DFT results

PBEsol predicts that 2H-SiC [P63mc] (started as wurtzite) (remark: doubtful: it includes the strain energy of another functional's geometry) has an energy relative to the P63mc (form 1) phase of 3.13 meV/atom.

r²SCAN predicts that 4H-zinc sulfide (started as P63mc (form 2)) (remark: doubtful: it includes the strain energy of another functional's geometry) has an energy relative to the P63mc (form 1) phase of 0.37 meV/atom.